Computed values

formula; case; theory; DOS within ~0.2 eV of EF [states/eV per atom]
La1 Se1; (110)-oriented film, thickness ~8 Å, Pb replacing the outermost La atoms; DFT-LDA; 0.535